Q: What does HSE06 on r2SCAN geometries give for an In atom (neighbours O at 2.08, 2.12, 2.19, 2.21, 2.21 and 2.45 Å; nearest metal Ga at 3.28 Å; 5.79 Å from the defect) at an O vacancy holding one H (charge 0; as H on metal; the missing O was bonded to 1 In and 2 Ga; nearest metals Ga at 1.7 Å, Ga at 1.9 Å, Ga at 3.0 Å, Ga at 3.2 Å and In at 3.3 Å) in amorphous In-Ga oxide (In:Ga = 1:2) (remark: a learned potential made the glass; it may ionize in a larger cell; this form is never the stable one in HSE06)?
A: The local s spin magnetization inside the PAW sphere is 0.004 electrons, the p spin population ρ_p inside the atom's PAW sphere is 0.001 electrons and the d component of the site-projected spin magnetisation (PAW sphere) is 0.001 electrons.

Q: What does LAK on r2SCAN geometries give for an O atom (bonded to 2 In and 1 Ga; 2.78 Å from the defect) at an O vacancy (charge 0; the missing O was bonded to 2 In, 1 Ga and 1 Zn; nearest metals In at 1.9 Å, Ga at 2.2 Å, Zn at 2.4 Å, In at 2.8 Å and Ga at 3.5 Å) in amorphous In-Ga-Zn-O (In:Ga:Zn = 2:3:1) (remark: such values missed their lab check; a learned potential made the glass)?
A: The C_Q(¹⁷O) is 4.63 MHz.

Q: What does LAK ΔSCF on r2SCAN geometries give for an In atom (with a share of the trapped electrons; neighbours O at 2.10, 2.12, 2.21 and 2.25 Å; H at 2.35 Å; nearest metal In at 2.99 Å; 1.93 Å from the defect) at an O vacancy with one H 2.5 Å away (charge -1; as H on metal; the missing O was bonded to 4 In; the metals nearest to the vacant site are In at 1.9 Å, In at 2.0 Å, In at 2.0 Å, In at 2.4 Å and In at 3.7 Å) in amorphous In-Ga-Zn oxide (In:Ga:Zn = 4:1:1) (remark: not checked against measurements; a learned potential made the glass; the structure isn't a minimum in HSE06; it may ionize in a larger cell; metals trap two of the electrons, and in HSE06 such forms are almost never as stable as charge +1; includes a lasting rearrangement of the glass; without the cell's charged background, about 0.2 eV higher per unit of positive charge)?
A: The ΔBE(In 3d) relative to the In mean in the defect-free film is -0.08 eV.

Q: What does optB88-vdW//rev-vdW-DF2 give for the reaction Ti(CH3NCH2)(N(CH3)2)2(Cp)* → Ti(N(CH3)2)2(Cp)* + CH3NCH2* on Si/Ti-terminated C54-TiSi2(131) (axes a < b < c) (remark: this method puts whole depositions too far uphill; a bond is so stretched that an adsorbate may be little more than its pieces)?
A: The reaction energy at infinite separation of the adsorbed species is -1.73 eV.

Q: What does optB88-vdW//rev-vdW-DF2 give for the reaction Rh(EtCp)(cod)* + H* → Rh(cod)* + EtCpH* on Rh(211) (EtCpH: 1-ethylcyclopentadiene, cod: 1,5-cyclooctadiene) (remark: the same calculation in rev-vdW-DF2 missed its lab check; an adsorbate's ring lies on the surface, and has nearly left its metal; the saddle is only one stage's, and another may be higher; a lower path, on which other bonds change too, may exist; the barrier may be far too high, as the path may not begin at the reactant's lowest pose; DFT didn't follow the whole path)?
A: The energy barrier measured from the isolated adsorbed reactants is 1.10 eV.

Task: estimate the ωB97M-V/C-PCM//B3LYP-D4 result for the aqueous oxidation of the Ge-Ge bond of Ge(GeH3)2(OH)-GeH3 (a cluster model of germanium) by peracetic acid with HF (3 further explicit waters, etchant at 1 mol/L, its parts already together, multistep oxidation) (remark: this method missed its lab check; the change with temperature is unreliable; probably too high, as this functional overestimates saddles with a long O-O bond; ωB97M-V's barriers for Ge and SiGe are far above those from measured etch rates).
Answer: common logarithm of the transition-state theory (TST) rate per bond per second with 1 molar pre-associated etchant at 80 °C -5.7

Q: What does TASK on r2SCAN+rVV10 geometries give for Si-substituted 2H-MoTe2 (P63/mmc, 2.08% of Te replaced, N_Si = 5.4×10²⁰ cm⁻³) (layered bulk, neutral dopants in a periodic supercell, undoped r2SCAN+rVV10 lattice parameters, without SOC) (remark: not checked against measurements; one dopant per cell can't show mixed charge states)?
A: The host-band free-carrier count per dopant is 0.00.

Task: estimate the r2SCAN molecular dynamics result for the recoil ejection of AlBr2 from the surface of clean Al(110) surface after addition of 8.9 Br/nm² (AlBr2 recoiling as a unit along the outward normal, bound to the surface by 2 Al–Br bonds, its Al initially 1.16 Å below the uppermost atom, 0.90 nm² supercell at 0 K) (remark: not checked against measurements).
Answer: estimated outward kinetic energy of the ejected AlBr3 after a recoil of 2.983 eV 0.01 eV and estimated outward kinetic energy of the ejected AlBr3 after a recoil of 4.247 eV 1.38 eV

Q: What does DFT (r2SCAN) give for an O atom (bonded to 1 In, 1 Ga and 1 Zn; 3.30 Å from the defect) at interstitial H (charge -1; as H on metal; nearest metals Ga at 1.6 Å, Zn at 2.1 Å, In at 2.8 Å, Zn at 3.0 Å and Zn at 3.2 Å) in amorphous In-Ga-Zn-O (In:Ga:Zn = 1:2:1) (remark: not checked against measurements; a learned potential made the glass; usually not the lowest form at this charge; without the cell's charged background, about 0.2 eV higher per unit of positive charge; with the core hole its sign may differ)?
A: The ΔE_B(O 1s, initial state) with respect to the pristine-film O average is -0.12 eV and the O 1s binding energy shift without final-state effects, relative to the same atom in the absence of the defect is -0.10 eV.

Task: estimate the transition-state theory on PBEsol with r2SCAN+rVV10's prefactor result for a single Ta adatom on Mo(211) (remark: the same calculation in r2SCAN+rVV10 missed its lab check on barriers).
Answer: single-path hopping rate in the most favorable direction at 25 °C 1500 s⁻¹, single-path hopping rate in the most favorable direction at 100 °C 100000 s⁻¹, single-path hopping rate in the most favorable direction at 250 °C 1.2e+07 s⁻¹ and single-path hopping rate in the most favorable direction at 400 °C 1.8e+08 s⁻¹

Q: What does r2SCAN molecular dynamics give for one impact of a neutral 15 eV Ar atom on unpassivated a-Al2O3 (normal incidence, aimed 0.1 Å from the highest atom (O), path passing 0.10 Å from O at the top and 1.49 Å from Al 0.5 Å below the top, slab at 0 K, at peak force on the projectile) (remark: one trajectory, not a mean; a learned potential made the glass)?
A: The net force on the projectile is 16.1 eV/Å, the projectile–O nearest-neighbor distance is 1.78 Å and the projectile depth d below the host's uppermost atom (d < 0 above it) is -1.54 Å.

Q: What does RPBE//rev-vdW-DF2 give for RhCl(CO)2 on Al/Rh-terminated RhAl(110) in the presence of preadsorbed CH3CH(CH2)CH3 (3.0 × 10¹⁴ cm⁻²) (surface cell area 1.01 nm²) (remark: the same calculation in rev-vdW-DF2 missed its lab check on clean surfaces; an adsorbed state may be short-lived; it may split as it lands)?
A: The change in adsorbate binding energy from the clean surface (positive = weakened, negative = strengthened) is 1.03 eV.

Task: estimate the LAK on r2SCAN geometries result for a Zn atom (bonded to 4 O; 3.84 Å from the defect) at interstitial H (charge -1; as H on metal; nearest metals Ga at 1.5 Å, Ga at 2.6 Å, Ga at 2.8 Å, Ga at 3.1 Å and Zn at 3.1 Å) in amorphous Ga-Zn oxide (Ga:Zn = 2:1) (remark: such values missed their lab check; a learned potential made the glass; usually not the lowest form at this charge; includes a lasting rearrangement of the glass).
Answer: ⁶⁷Zn NQCC (C_Q) 22.1 MHz

Q: What does r2SCAN ΔSCF on HSE06 geometries give for an O atom (bonded to 4 Hf at 2.14 to 2.27 Å; 2.4 Å from the defect's centre; 5.1 Å into the monoclinic HfO2 from the interface) at an O vacancy (charge 0; 5.9 Å into the monoclinic HfO2 from the interface) in a stack of monoclinic HfO2(001) on amorphous SiO2 (remark: atoms' shifts narrowly missed their lab check; one small model of the interface)?
A: The ΔBE of O 1s (reference: mean line inside monoclinic HfO2, defect absent) is 0.37 eV.

Q: What does r2SCAN+rVV10 give for a loss peak (mostly the O-H stretch of weakly hydrogen-bonded OH bonded to Si; the lower in wavenumber of 2 such) in the infrared difference spectrum (after less before, reacting groups only, field normal to the surface, 20 cm-1 line width) of the step O-H* + SiMe3(OMe) → O-SiMe2(OMe)* + CH4 on Q³ α-cristobalite SiO2(101) surface (4.9 SiOH nm⁻²) (cell area 1.6 nm²) (remark: such values missed their lab check in r2SCAN+rVV10; the product may have lower forms)?
A: The wave number (harmonic) is 3696 cm⁻¹.

Task: estimate the PBEsol ΔSCF on r2SCAN+rVV10 geometries result for a surface Co atom (bonded to 9 Co, and to Mg of the adsorbate; 0.1 Å below the adsorbate-free surface's top heavy atom; one of 3 alike) beside intact adsorbed MgCp2 on bare Co(0001) (coverage 1.19 per nm²) (remark: its lab check passed, but had no case like this; partly dissociated, with a bond stretched by over 18%; its calibration, in a metal, may not carry over; at best metastable, as a reacted form is lower; about the mean of a spin-split line).
Answer: E_B(Co 2p3/2) (E_F = 0, calibrated to one experimental line) 778.20 eV